Calculated properties

HSE06 on r2SCAN geometries run on low-density a-InGaZnO₄ (ρ = 4.75 g/cm³), O atom (bonded to 3 In; 3.37 Å from the defect) at an O vacancy holding one H (charge +1; as H on metal; the missing O was bonded to 3 In; nearest metals In at 2.0 Å, In at 2.2 Å, In at 2.3 Å, Ga at 3.2 Å and Zn at 3.6 Å) (remark: such values missed their lab check; a learned potential made the glass) finished: C_Q(¹⁷O) = 6.01 MHz